DFT results

tetragonal Ca3Be4(N3)2N4 (P4)
functional: DFT-PBE
crystal density: 2.36 g/cm^3
formation energy with respect to competing phases: 98 meV/atom
E_coh: 4.95 eV atom⁻¹

Sr3Cr4O7 (Cmmm)
functional: r²SCAN+U
crystal density: 5.06 g/cm^3

trigonal Na5ScO2F4 (P-3m1)
functional: DFT-r2SCAN
crystal density: 3.13 g/cm^3
formation energy with respect to competing phases: 3 meV/atom
E_coh: 4.55 eV atom⁻¹

LuSCl (Pmmn)
functional: DFT-PBE
crystal density: 4.52 g/cm^3
formation energy with respect to competing phases: -10 meV/atom
E_coh: 5.04 eV atom⁻¹